First-principles data

Mg2PdPt5 (Pbam) was studied in r²SCAN, where its spectral reflectance R(λ) at 450 nm equals 64 %, its spectral reflectance R(λ) at 550 nm equals 65 %, its spectral reflectance R(λ) at 633 nm equals 63 % and its spectral reflectance R(λ) at 650 nm equals 64 %.
Rb2UOCl5 (I4mm) was studied in r²SCAN+U shifted to the HSE06 gap, where its index of refraction at 589 nm for light polarized perpendicular to the c-axis equals 1.70 and its index of refraction for c-polarized light (589 nm) equals 1.72.
Ir-193 Mossbauer data on Nd<sub>3</sub>IrO<sub>7</sub> (P2<sub>1</sub>/c) was studied in r²SCAN, where its average Mössbauer isomer shift (IS) referenced to iridium metal equals -0.14 mm/s.
Co<sub>3</sub>Rh<sub>5</sub> (Cmmm) was studied in r²SCAN, where its magnetic moment equals 1.22 μB per atom.
Within r²SCAN, Ca<sub>4</sub>In<sub>3</sub>Ge (P4/mmm) is found to have a volume of 27.1 Å^3/atom.
VS (vanadium monosulfide) (Cmcm) was studied in HSE06, where its calculated min. direct gap equals 2.76 eV.
Within r²SCAN shifted to the HSE06 gap+SOC, NaLi<sub>2</sub>SbBr<sub>6</sub> (R3) is found to have an E<sub>onset</sub> (direct absorption, α = 1/μm) of 3.54 eV, a calculated absorption edge offset above E<sub>g</sub> of 0.02 eV, an E<sub>onset</sub> (direct absorption, α = 10/μm) of 3.59 eV, an α<sub>dir</sub>(589 nm) of 0.00 per μm and a maximum theoretical PV efficiency for a 0.5-micrometer-thick absorber (direct absorption only) of 1.1 %.
Within r²SCAN+SOC, CaFe<sub>2</sub>Si<sub>2</sub>B (P4/mmm) is found to have a MCA constant of -0.46 MJ/m³ and a magnetic anisotropy ΔE of -0.12 meV per magnetic atom.